First-principles data

Bi$_{2}$Ge$_{2}$S$_{5}$ in P-3m1, S on the Ge site by r2SCAN+rVV10, against HSE06's band edges -> defect's donor level, below the conduction-band bottom 0.82 eV, defect's acceptor level, above the valence-band top 0.17 eV, defect's deepest level, from the nearer band edge 0.17 eV
BaMgBiF in P4/nmm, Pb on Bi's site by r2SCAN+rVV10, against HSE06's band edges -> defect's donor level, below the conduction-band bottom 1.34 eV, defect's acceptor level, above the valence-band top 0.35 eV, defect's deepest level, from the nearer band edge 0.35 eV